- rupture of the Si–O linkage of Si(OH)F2-OH by HF acting together with H3O⁺ in water, 1 M pre-complexed etchant, +3 explicit H2O, associative route: DLPNO-CCSD(T)/CBS//B3LYP-D4 plus ωB97M-V/SMD solvation (remark: this method missed its lab check) Gibbs energy of the product complex relative to the separated reactants (25 °C) 3.7 kJ/mol